Simulation summary

We ran r2SCAN+rVV10 on LiClO₄·3H₂O [P6₃mc, No. 186] and found that its Li root mean square displacement (1D RMSD) at 298 K is 0.141 Å, its H root mean square displacement (1D RMSD) at 298 K is 0.212 Å, its Cl root mean square displacement (1D RMSD) at 298 K is 0.123 Å and its O root mean square displacement (1D RMSD) at 298 K is 0.150 Å.
We ran HSE06 with spin–orbit coupling on PbPdO2 [Imma] and found that its σ/τ at zero doping and T = 600 K is 0.00050 ×10¹⁸ per Ω m s and its σ/τ at zero doping and T = 900 K is 0.020 ×10¹⁸ per Ω m s.
We ran r²SCAN on SrGe₄O₉ [P321, No. 150] (remark: signs depend on the cell's orientation) and found that its piezoelectric strain constant d11 is 0.0 pC/N and its piezoelectric strain constant d14 is -2.1 pC/N.
We ran r2SCAN with spin–orbit coupling on Pt₂CuIn intermetallic [P4/mmm, No. 123] (remark: The undoped crystal's own electrons and holes change the coefficient by 10 μV/K or more up to 10²¹ per cm³ at 300 K, up to 10²¹ at 600 K and up to 10²¹ at 900 K, and the second set's often at heavier doping and lower temperature too. Those values hang on the overlap, and on giving electrons and holes the same relaxation time) and found that its σ/τ at zero doping and T = 300 K is 490 ×10¹⁸ per Ω m s, its σ/τ at zero doping and T = 600 K is 490 ×10¹⁸ per Ω m s and its σ/τ at zero doping and T = 900 K is 490 ×10¹⁸ per Ω m s.
We ran r²SCAN on the sodium thorium fluoride Na₂ThF₆ [P321, No. 150] and found that its vibrational free energy at 50 K is 43 meV/atom, its vibrational free energy at 100 K is 40 meV/atom, its vibrational free energy at 200 K is 25 meV/atom, its vibrational free energy at 298 K is 1 meV/atom, its vibrational free energy at 600 K is -114 meV/atom and its vibrational free energy at 1000 K is -324 meV/atom.
When ScSn₂ intermetallic [I4₁/amd, No. 141] is calculated with PBEsol with spin–orbit coupling, the Eliashberg coupling constant λ is 0.40, the share of the total EPC constant due to the three lowest-frequency phonon branches is 13 %, the critical temperature for superconductivity is 0.25 K, the Tc^aniso is 0.27 K, the Tc (McMillan) is 0.30 K and the Allen-Dynes superconducting critical temperature is 0.30 K.
When GaVF4 [C2/c] is calculated with r2SCAN+U and HSE06, the total (electronic + ionic) dielectric constant is 20.6.
We ran PBEsol with spin–orbit coupling on CaPtSi [P213] and found that its energy below which phonons contribute half of the electrical resistivity at 77 K is 7.9 meV.
When electrons in Ge2Ta2O7 [Cmc21] is calculated with r2SCAN with spin–orbit coupling, the peak thermoelectric power factor per relaxation time at room temperature is 4.9 ×10¹⁰ W/(m K² s), the peak thermoelectric power factor per relaxation time at 600 K is 11 ×10¹⁰ W/(m K² s) and the peak thermoelectric power factor per relaxation time at 900 K is 19 ×10¹⁰ W/(m K² s).
We ran r2SCAN with spin–orbit coupling on conduction electrons in Ba₂CaBi₂ intermetallic [Cmc2₁, No. 36] (remark: The undoped crystal's own electrons and holes change the coefficient by 10 μV/K or more up to 10¹⁸ per cm³ at 900 K, and the second set's often at heavier doping and lower temperature too. Those values hang on the gap, and on giving electrons and holes the same relaxation time. r2SCAN usually makes a gap too narrow. HSE06 gives these bands a gap of 0.95 eV) and found that its 600 K Seebeck coefficient when doped to 1e+18 carriers per cubic centimeter is -484 μV/K, its 600 K Seebeck coefficient when doped to 1e+19 carriers per cubic centimeter is -290 μV/K, its 600 K Seebeck coefficient when doped to 1e+20 carriers per cubic centimeter is -128 μV/K and its 600 K Seebeck coefficient when doped to 1e+21 carriers per cubic centimeter is -65 μV/K.
When AlSiP [R3m, No. 160] is calculated with r²SCAN, the total (electronic + ionic) dielectric constant is 10.5.
We ran r²SCAN on the barium bismuth oxide Ba₃Bi₂O₆ [P1̄, No. 2] and found that its strongest infrared line wavenumber is 529 cm-1, its IR intensity of the most intense mode is 751 km/mol, its sum of IR intensities is 6905 km/mol and its ωLO,max is 639 cm-1.